Within LDA, RuCo3Ni2Cu2 [P-1, no. 2] is found to have a density of states within about 0.4 eV of the Fermi energy of 1.444 states/eV per atom, a spin polarisation near the Fermi level of -37.37 % and a maximum spin magnetic moment on a single atom of 1.408 μ_B.

Ge5S6 [C2/m] was studied in HSE06 (remark: doubtful: it includes the strain energy of another functional's geometry), where its ΔE_f equals -0.10 eV per atom.

CoNi2Ir [P4/mmm, no. 123] was studied in r2SCAN, where its net magnetic moment μ equals 1.17 μB/atom.

Within PBEsol, TaMnCo2 [Fm-3m, no. 225] is found to have a calculated bandgap of 0.00 eV.

NiPd7Cu2 [Amm2, no. 38] was studied in r2SCAN (remark: doubtful: a reported test of magnetic order or of stability may not show what is said of it), where its highest zone-center phonon frequency of the computed cell equals 232.3 cm⁻¹.

Neutral Vac_Nb in NbWO4 [I41md, no. 109] (pure-element reservoirs, 36-atom supercell) was studied in r2SCAN, where its formation enthalpy equals 3.57 eV.

MoAs [P-6m2] was studied in PBEsol, where its density of states within about 0.2 eV of the Fermi energy equals 0.450 states/eV per atom and its ⟨v_F⟩ equals 5.519 10⁵ m/s.

Within PBEsol, a film, in (10-10) orientation, of InBiO2 (film thickness ~9 Å, plane indexed on the ordered lattice, Au replacing the outermost Bi atoms) is found to have an E_vac − E_F of 4.17 eV.

NaLi2MoO3F3 [R3, no. 146] was studied in PBEsol, where its incompressibility equals 54 GPa.

ordered Cd0.25Mg0.25Hg0.25Zn0.25S [C2, no. 5] was studied in PET-OMAD-S (machine-learned potential), where its energy of mixing ΔE_mix (reference states: CdHg2ZnS4 and CdMg2ZnS4, both in space group C2) equals 2.512 meV atom⁻¹.

Neutral Vac_Pd (3-fold site) in Pd5S2 [P-1, no. 2] (28-atom supercell, S-rich conditions) was studied in MACE-MPA-0 (machine-learned potential), where its formation enthalpy equals 0.10 eV.

The (110) surface of Zr2AuAg [P4/mmm] (8.6 Å film) was studied in EAM (force field), where its surface energy equals 1.32 J m-2.

A neutral N interstitial in Ga6AlN7 [Cm] (28-atom cell, from the pure elements) was studied in LDA (remark: doubtful: it includes the strain energy of another functional's geometry), where its formation enthalpy equals 3.88 eV.

Within HSE06, MgScNi [P-62m, no. 189] (remark: doubtful: it includes the strain energy of another functional's geometry) is found to have a ΔE_f of -0.26 eV per atom.

TiPd [P4/mmm, no. 123] was studied in r2SCAN, where its density of states within about 0.2 eV of the Fermi energy equals 1.112 states/eV per atom and its ⟨v_F⟩ equals 3.862 10⁵ m/s.

Within LAK, a neutral O interstitial in Be2SeTe [P-4m2] (32-atom cell, from the pure elements) (remark: doubtful: it includes the strain energy of another functional's geometry) is found to have a formation enthalpy of -0.90 eV.

a V3WRu2(010) slab [Cmmm, no. 65] (film thickness 6.4 Å) was studied in LDA, where its E_vac − E_F equals 5.05 eV.

Within PBEsol, a CoPd2(001) slab [I4/mmm, no. 139] (film thickness 5.5 Å) is found to have a density of states within about 0.2 eV of the Fermi energy of 1.125 states/eV per atom, a spin polarisation near the Fermi level of -65.63 % and a maximum spin magnetic moment on a single atom of 2.091 μ_B.

Within HSE06, KLi2VO4 [I-42m, no. 121] is found to have an electron band mass of 4.02 m₀.

Within r2SCAN, a neutral Co vacancy (next to 8 Co and 4 Ti) in TiIrCo6 [P4/mmm] (32-atom cell) (remark: doubtful) is found to have an average displacement of first-nearest-neighbor atoms away from the defect site of -0.019 Å and a maximum host-atom displacement of 0.136 Å.

Within vdW-DF2, Hf_Ti (site 1 of 2) in TiCo3 [C2/m, no. 12] (site fraction 1/9) (remark: doubtful: it includes the strain energy of another functional's geometry) is found to have a substitution energy of 0.41 eV.

Within r2SCAN, the (010) surface of Mg2YAu [Cmcm] (15.2 Å film) is found to have an E_vac − E_F of 2.95 eV.

Within HSE06, a Ti3W3Al2(10-10) slab [R32, no. 155] (film thickness 10.2 Å) is found to have a calculated bandgap of 0.00 eV.

Within optB88-vdW, a (11-20) film of PtPdNi2 (about 8 Å thick) is found to have a calculated bandgap of 0.00 eV.

P_S (4-fold site) in LaScNiS3 [P21/m, no. 11] (site fraction 1/12) was studied in r2SCAN+rVV10 (remark: doubtful: the moment doesn't fit the electron count, so bands are partly filled on this k-mesh), where its total magnetization of the cell equals 0.702 μ_B and its maximum spin magnetic moment on a single atom equals 0.204 μ_B.

an ordered In0.4Al0.6Sb(010) slab [Imm2, no. 44] (film thickness 11.1 Å) was studied in HSE06, where its surface energy equals 0.46 J m-2.

Within MACE-MPA-0 (machine-learned potential), Zn_Pd in CoPdNi2 [P-6m2, no. 187] (site fraction 1/9) is found to have a substitution energy of -1.00 eV.

Within HSE06, Ga_Cd (site 1 of 2) in ordered Mg0.4Cd0.4Zn0.2S [Cm, no. 8] (25% Ga-doped) is found to have a calculated largest energy gap near the Fermi level of 2.620 eV and a calculated energy gap between occupied and unoccupied states of 0.000 eV.

Within PBEsol, Ca4BiSb3O14 [C2/m, no. 12] is found to have an orientationally averaged effective hole mass (harmonic average) of 1.606 m₀ and an energy of mixing ΔE_mix (reference states: Ca2Bi2O7 and Ca2Sb2O7, both in space group Imma) of 10.13 meV atom⁻¹.

Neutral Se_Pt (site 2 of 3) in ordered PtSe1.6Te0.4 [P-3m1, no. 164] (45-atom simulation cell) was studied in r2SCAN+rVV10, where its density of states within about 0.4 eV of the Fermi energy equals 0.276 states/eV per atom.

Within HSE06, F substituting for O (next to 3 Bi) in MgBi4O8 [P-1] (6.25% F) (remark: doubtful) is found to have a calculated largest energy gap near the Fermi level of 0.798 eV.

Within r2SCAN+rVV10, a two-dimensional (2D) nanosheet of Mg2VI6 [C2/m, no. 12] (number of layers: 2) is found to have an electron band mass of 1.56 m₀.